{"formula": "P63/mmc Nd(0001) on I41/a CaZnF4(101), fit 2", "xc": "r2SCAN+rVV10", "remark": "this method failed a lab check: work of separation", "work of separation W_sep [J/m^2]": 2.32}